Simulation summary

Task: estimate the HISS result for Cu2InGaS4 (copper indium gallium sulfide) (I-4, #82) (sheared by +1.8% between the [001] and [110] axes).
Answer: calculated smallest direct gap 2.367 eV, energy relative to the unstrained cell 0.964 meV/atom and shear stress 0.860 GPa

Task: estimate the hybrid DFT (HSE06) result for Ag2CdZrS4 (silver cadmium zirconium sulfide) (I-42m, #121) (biaxially strained by -0.5% in the (100) plane).
Answer: calculated smallest direct gap 2.543 eV, energy relative to the unstrained cell 0.155 meV/atom and mean in-plane stress, positive in tension -0.192 GPa

Q: What does r2SCAN50 give for In2TlAl2Sb5 (indium thallium aluminum antimonide) (Imm2, #44)?
A: The calculated smallest direct gap is 2.233 eV.

Q: What does LC-ωPBE give for Zn3Se2Te (Imm2, #44) (biaxially strained by +1.5% in the (001) plane)?
A: The calculated smallest direct gap is 6.580 eV.